Calculated properties

hydroxylated m-ZrO₂(001) at a bridging OH coverage of 7.5 nm⁻², Zr atom (in C6H18N3Zr; bonded to 3 N, and to 3 O of the surface) of the adsorbed product of the step O-H* + Zr(NMe2)4 → O-Zr(NMe2)3* + HNMe2, coverage 0.93 per nm² by HSE06 ΔSCF on r2SCAN+rVV10 geometries (remark: not checked against measurements; the product may have lower forms; less sure for a transition metal in a compound) => Zr 3d5/2 XPS binding-energy shift relative to Zr bonded to 4 N in gas-phase tetrakis(dimethylamino)zirconium 0.43 eV
bare monoclinic HfO2(-111), surface O atom (bonded to H and 2 Hf; 0.1 Å above the adsorbate-free surface's top heavy atom) beside reacted CF3COOH (split into C2F3O2 (on Hf) and H (on O)), coverage 0.76 per nm² by r2SCAN+rVV10 (remark: other products may be lower) => bonded O–H distance 0.96 Å, length of the shortest oxygen–hafnium bond 2.15 Å, d_max(O–Hf) 2.22 Å
cubic CeO₂, point defect Pdᵢ by G0W0@r2SCAN + r2SCAN relaxation energies (remark: a lower state may be missing; less sure for a partly filled d or f shell; r2SCAN misplaces the host's 4f levels; a charge may not be stable; the host's gap may be too narrow; not converged with the cell's size; not checked against measurements) => (+3/+2) charge transition level above the VBM 1.04 eV
zircon (ZrSiO₄), Va(O)-Y(Zr) associate, charge 0, spin 1/2, about Cs symmetry, nucleus: Si with 3 O at 1.61 to 1.62 Å, with the most spin by DD-PBE0 on HSE06 geometries (remark: this charge is never the stable one; the isotropic part lacks core polarization) => isotropic HFCC of ²⁹Si -537 MHz, ²⁹Si anisotropic HFCC A_aniso (A∥ = A_iso + 2A_aniso) -43.2 MHz
diamond cubic Si, Se(Si)-Ge(Si) associate, net spin 0 μB at charge +2 and 1 μB at charge +1 by HISS (remark: such barriers missed their lab check, and real ones can be far lower) => Marcus electron-capture barrier, q = +2 2.37 eV
O vacancy near the interface of orthorhombic HfO₂(100) on amorphous SiO₂, 3.0 Å into the orthorhombic HfO2 from interface 1, total charge 0, reaction: among the atoms of the O vacancy + H2, a step that breaks Hf-H and forms Hf-H and Hf-H by hybrid DFT (HSE06) (remark: one path at one site in one model; the start was held apart, and is no minimum; not checked against measurements) => reaction energy -0.58 eV
glassy InGaZnO₄, hydroxyl's O at interstitial H (charge +1) by r2SCAN with a full core hole (remark: such values missed their lab check; a learned potential made the glass; some sites aren't minima in HSE06; some sites include a lasting rearrangement of the glass) => O K-edge XAS centroid shift versus the same atom in the defect-free cell, averaged over 4 sites with 2 In neighbours 0.96 eV, ⟨ΔE_centroid⟩ (O K-edge XAS, same atom with defect minus without, mean over the 7 sites bonded to 2 In and 1 Ga) 0.94 eV, ⟨ΔE_centroid⟩ (O K-edge XAS, same atom with defect minus without, mean over the 9 sites bonded to 1 In and 1 Ga) 0.97 eV
ScF₃(100) (5-fold-coordinated site), ligand transfer F* + HI → I* + HF, which hands I to a top Sc atom (originally bonded to 5 F), 1.62 nm² cell by rev-vdW-DF2//r2SCAN+rVV10 (remark: not checked against measurements) => lowest bound-state energy found, referenced to the separated reactants -1.08 eV, energy change from the most tightly bound state found to the separated products 1.22 eV
amorphous SiO2 with 4.1 OH per nm², I atom (in GeI2; bonded to Ge; one of 2 alike) of the adsorbed product of the step O-H* + O-GeI3* → (O)2GeI2* + HI (earlier: GeI4 binds at O-H and loses I as HI), coverage 0.69 per nm² by HSE06 ΔSCF on r2SCAN+rVV10 geometries (remark: its lab check passed, but had no case like this; one small patch, and a learned potential made the glass; the surface is metastable, as it has a lower form; the product may have lower forms) => EB(I 3d5/2) (adsorbate-free surface E_vac = 0, calibrated to one experimental line) 626.57 eV
amorphous indium gallium zinc oxide with an atomic ratio of In:Ga:Zn = 2:1:3, O atom (neighbours Zn at 1.94 Å (which has 4 O), Zn at 2.00 Å (5 O), Zn at 2.04 Å (4 O), Zn at 2.17 Å (5 O)), defect-free, quenched sample 7, 1 eV broadening, energy scale calibrated to ZnO's measured peak by LAK with a full core hole on r2SCAN geometries (remark: not checked against measurements; a learned potential made the glass) => maximum cross-section σ_max of the 1st of 4 O K-edge absorption peaks 1.10 Mb, O K-edge absorption cross section at the 2nd of 4 peaks 0.66 Mb, O K-edge XANES intensity at the top of peak 3 of 4 (as a cross section) 0.44 Mb, σ_abs at the 4th of 4 O K-edge maxima 0.41 Mb
amorphous Ga-Zn mixed oxide with a molar Ga-to-Zn ratio of 5:1, O atom (bonded to 2 Ga and 1 Zn; 3.75 Å from the defect) at an O vacancy holding one H (charge -1; as H on metal; the missing O was bonded to 3 Ga; nearest metals Ga at 1.6 Å, Ga at 1.7 Å, Ga at 2.1 Å, Ga at 3.2 Å and Ga at 3.6 Å) by DFT (r2SCAN) (remark: such values missed their lab check; a learned potential made the glass; metals trap two of the electrons) => C_Q (e²qQ/h) of ¹⁷O 4.48 MHz, asymmetry parameter η of the electric field gradient tensor 0.31
amorphous In-Zn oxide (In:Zn = 5:1), O atom (neighbours In at 2.14 Å (which has 5 O), In at 2.14 Å (6 O), In at 2.23 Å (6 O), In at 2.30 Å (6 O)), defect-free, quenched sample 6, 1 eV broadening, energy scale calibrated to ZnO's measured peak by LAK with a full core hole on r2SCAN geometries (remark: such values missed their lab check; a learned potential made the glass) => E_onset (O K-edge, σ = 0.25 Mb) 531.76 eV, spectral centroid Ec of the oxygen K-edge absorption in the range 528 to 548 eV 538.06 eV, position of the 1st of 2 absorption peaks at the O K edge 533.6 eV, O K-edge NEXAFS peak energy (2nd peak out of 2) 539.4 eV